First-principles data

FeNa<sub>2</sub>O<sub>4</sub> (Cmcm) | HSE | computed band-gap energy: 3.2 eV
SrMg11Pd (C2/m) | r²SCAN | computed band-gap energy: 0.0 eV